Calculations on tetragonal CaRh2Ge2 in I4/mmm, tetragonal with r2SCAN yield a bulk modulus B_0 of 113 GPa.